{"compound": "polar orthorhombic (Pca21) ZrO2 with La on 6.25% of the cation sites and Ta on 6.25% of the cation sites", "system": "stress-free, one quasi-random Zr28La2Ta2O64 cell, uniform polarization reversal through the tetragonal structure", "method": "GGA-PBEsol", "remark": "not checked against measurements", "energy of the reversed state relative to the start, with the dopants left in place [meV per formula unit]": -6.0, "spontaneous polarization (half the charge switched along c) [μC/cm²]": 51.9}
{"compound": "free-standing defect-free h-BN monolayer with one Cr adatom, at 6% biaxial tensile strain", "system": "where it lands, in a periodic sheet of 72 atoms", "method": "r2SCAN+rVV10", "highest filled level relative to the vacuum (on the atom's side) [eV]": -3.72, "lowest empty level relative to the vacuum (on the atom's side) [eV]": -1.83}
{"compound": "amorphous In-Ga-Zn oxide (In:Ga:Zn = 3:1:1)", "system": "In atom (bonded to 5 O and 1 H; to 6 O without the defect; 2.03 Å from the defect) at interstitial H (charge -1; as H on metal; nearest metals In at 2.0 Å, In at 2.0 Å, In at 2.8 Å, In at 2.9 Å and In at 3.0 Å)", "method": "HSE06 on r2SCAN geometries", "remark": "such values missed their lab check, which had only other elements; a learned potential made the glass; usually not the lowest form at this charge; includes a lasting rearrangement of the glass", "quadrupole coupling C_Q of ¹¹⁵In [MHz]": -177}
{"compound": "Rh (rhodium)", "space_group": "Fm-3m", "system": "free-standing 0.81 nm diameter [110] nanowire, 10 atoms per repeat, 300 K, current along the wire", "method": "r²SCAN", "remark": "not checked against measurements; magnetic here, unlike the bulk, perhaps spuriously; functionals differ widely on its moments; a lower magnetic state may have been missed", "ballistic conductance (Fermi level shifted by -0.2 eV) [G₀]": 10.5, "ballistic conductance (Fermi level shifted by -0.1 eV) [G₀]": 9.50, "ballistic conductance (Fermi level shifted by +0.1 eV) [G₀]": 9.94, "ballistic conductance (Fermi level shifted by +0.2 eV) [G₀]": 9.79}
{"compound": "the gas-phase dissociative electron attachment e⁻ + COCl2 → ClCO + Cl⁻", "method": "r2SCAN-D4//ωB97X-D3(BJ)", "remark": "not checked against measurements", "thermochemical threshold energy at 0 K [eV]": -0.30}
{"compound": "isolated Kr⁰–Sn⁰ atom pair", "system": "lowest electronic state found, the interaction energy over the bare nuclei's repulsion", "method": "scalar-relativistic r2SCAN", "remark": "not checked against measurements", "screening function (0.3 Å apart)": 0.123, "screening function (0.35 Å apart)": 0.0982, "screening function (0.4 Å apart)": 0.0790, "screening function (0.45 Å apart)": 0.0626, "screening function (0.5 Å apart)": 0.0506, "screening function (0.6 Å apart)": 0.0347}
{"compound": "amorphous Al2O3 with 7.2 OH per nm²", "system": "C atom (bonded to 2 H, O and C) of intact adsorbed BuOH, coverage 0.90 per nm²", "method": "r2SCAN on r2SCAN+rVV10 geometries", "remark": "one small patch, and a learned potential made the glass; the surface is metastable, as it has a lower form", "Bader charge of C (ground state) [e]": 0.43, "Bader charge of C (with the core hole, counting its charge) [e]": -0.61, "adsorbate's gain of Bader electrons with the core hole (which overstates the charge transfer)": 0.11}
{"compound": "NH on p(2×2)-O/Ru(0001), 0.25 ML O in hcp hollows", "system": "coverage 0.99 per nm², intact", "method": "rev-vdW-DF2", "shortest bond from adsorbate N to surface Ru [Å]": 2.00}
{"compound": "a shorted capacitor of tetragonal (P4mm) BaTiO3 (001) between Pt(001) electrodes", "system": "17 cation planes thick, ending in BaO, fcc Pt strained to fit the film, abrupt single-domain model", "method": "PBEsol on r2SCAN+rVV10 geometries", "remark": "the same calculation in HSE06 missed its lab check", "electron barrier (interface that the polarization points away from) [eV]": 0.47, "electron barrier (interface that the polarization points toward) [eV]": 0.87, "hole barrier (interface that the polarization points away from) [eV]": 1.37, "hole barrier (interface that the polarization points toward) [eV]": 0.96}
{"compound": "Ag impurity at the fcc Cu Σ9[1-10](111)/(-1-15) asymmetric tilt grain boundary", "system": "one solute atom per 1.00 nm²", "method": "r²SCAN", "remark": "not checked against measurements", "free-surface segregation energy from a substitutional site in bulk Cu (negative if bound) (solute at its most stable site on either fracture surface) [eV]": -0.77}
{"compound": "(Mg, Si)-codoped w-AlN with Mg on 4.17% and Si on 4.17% of cation sites", "system": "stress-free, one quasi-random Al44Mg2Si2N48 cell, uniform polarization reversal through the layered hexagonal structure", "method": "GGA-PBEsol", "remark": "the same calculation in r2SCAN+rVV10 missed its lab check; real films switch at far lower fields", "intrinsic coercive field from the path's steepest slope (forward) [MV/cm]": 28.4, "intrinsic coercive field from the path's steepest slope (backward) [MV/cm]": 28.4}
{"compound": "clean Si(001)-2×1", "system": "reaction BH3(g) → BH2* + H* (dissociative adsorption) at the two atoms of one dimer (bare Si and bare Si), 2.36 nm² cell", "method": "r2SCAN+rVV10", "B-Si distance at the transition state (a bond that the reaction forms) [Å]": 1.97, "H-Si distance at the transition state (a bond that the reaction forms) [Å]": 1.52, "B-H distance at the transition state (a bond that the reaction breaks) [Å]": 1.92, "lower bound on the transition state's imaginary frequency [cm-1]": 283}
{"compound": "dried amorphous SiO2, with strained, exposed Si and 1.4 free OH per nm²", "system": "reacted EtSH (split into C2H5S (on Si) and H (on O)), coverage 0.69 per nm²", "method": "r2SCAN on r2SCAN+rVV10 geometries", "remark": "one small patch, and a learned potential made the glass; the surface is metastable, as it has a lower form; other products may be lower", "shift of the vacuum level by the adsorbate (relative to the adsorbate-free surface) [eV]": 0.15}
{"compound": "a-HfO2 on a-SiO2", "system": "O atom (bonded to 3 Hf at 2.08 to 2.13 Å; 2.1 Å from the defect's centre; 5.2 Å into the amorphous HfO2 from the interface) at an O vacancy (charge +2; 5.5 Å into the amorphous HfO2 from the interface) in a stack", "method": "HSE06 ΔSCF", "remark": "atoms' shifts narrowly missed their lab check; one small model of the interface", "core-level O 1s binding-energy shift (relative to the same atom without the defect) [eV]": 0.58}
{"compound": "gas-phase reaction Hf(NMe2)3(NiPr2) → Hf(NHiPr)(NMe2)3 + propene", "method": "PBE0-D3(BJ)", "magnitude of the transition state's imaginary frequency [cm-1]": 717, "C-H distance in the transition state (breaking bond) [Å]": 1.739, "N-C distance in the transition state (breaking bond) [Å]": 1.548, "N-H distance in the transition state (forming bond) [Å]": 1.130}
{"compound": "2H-tungsten diselenide", "system": "Sb incorporated on the Se sublattice (SbSe)", "method": "r2SCAN+rVV10 with HSE06 band edges + a hydrogenic model with r2SCAN's band mass", "remark": "this method missed its lab check", "transition level above valence band (0/-1) [eV]": 0.09, "transition level below conduction band (0/-1) [eV]": 1.41}
{"compound": "the gas-phase dissociation MoOBr2⁺ → MoOBr + Br⁺", "method": "ωB97M-V//ωB97X-D3(BJ)", "remark": "not checked against measurements", "dissociation energy at 0 K [eV]": 6.29}
{"compound": "gas-phase dissociative electron attachment e⁻ + Co(MeCp)(CO) → Co(MeCp)⁻ + CO", "method": "B2GP-PLYP-D3(BJ)//ωB97X-D3(BJ)", "remark": "not checked against measurements; spin-contaminated", "thermochemical threshold energy at 0 K [eV]": 1.38}
{"compound": "amorphous indium-gallium oxide (3:1 In:Ga)", "system": "O atom (neighbours In at 2.04 Å (which has 4 O), In at 2.06 Å (5 O), In at 2.09 Å (5 O); 2.54 Å from the defect) at an O vacancy (charge 0; the missing O was bonded to 2 In and 1 Ga; nearest metals Ga at 1.6 Å, In at 2.2 Å, In at 2.6 Å, Ga at 3.0 Å and In at 3.6 Å)", "method": "HSE06 ΔSCF on r2SCAN geometries", "remark": "not checked against measurements; a learned potential made the glass", "core-level O 1s binding-energy shift (relative to its element's mean in the defect-free film) [eV]": 0.10}
{"compound": "the gas-phase protolysis Al(CH3)2Cl + HCOOH → Al(HCOO)(CH3)2 + HCl", "method": "ωB97M-V//ωB97X-D3(BJ)", "Eckart tunneling factor at the highest transition state (100 °C)": 1, "Eckart tunneling factor at the highest transition state (200 °C)": 1, "Eckart tunneling factor at the highest transition state (300 °C)": 1, "Eckart tunneling factor at the highest transition state (400 °C)": 1}
{"compound": "wurtzite indium nitride", "system": "Ni incorporated on the In sublattice (NiIn)", "method": "HSE06", "remark": "an unsure finite-size correction; less sure for a partly filled d or f shell; a charge may not be stable; this method missed its lab check", "transition level above valence band (+3/0) [eV]": 0.18, "transition level below conduction band (+3/0) [eV]": 0.50}
{"compound": "single Cu adatom on the Co_0.75Ni_0.25 top layer of Co(0001)", "method": "RPBE", "remark": "the added element's arrangement is assumed", "distance to the nearest Co atom (at its lowest site) [Å]": 2.44, "height above the clean surface's outermost atom (at its lowest site) [Å]": 1.90, "Bader charge (at its lowest site) [e]": 0.00, "magnitude of its Hirshfeld spin moment (at its lowest site) [μB]": 0.09}
{"compound": "the gas-phase dissociation TiCl3(SMe) → TiCl3 + SMe", "method": "r2SCAN-D4//ωB97X-D3(BJ)", "remark": "not checked against measurements", "bond dissociation energy at 0 K [eV]": 2.90}
{"compound": "gas-phase reaction SnH3(OEt) → SnH2 + EtOH", "method": "ωB97M-V//PBE0-D3(BJ)", "remark": "not checked against measurements", "activation enthalpy at 298 K (one step) [kJ/mol]": 198.7, "Gibbs energy of activation at 298 K and 1 bar (one step) [kJ/mol]": 198, "Gibbs energy of activation at 500 K and 1 bar (one step) [kJ/mol]": 197, "Gibbs energy of activation at 700 K and 1 bar (one step) [kJ/mol]": 196}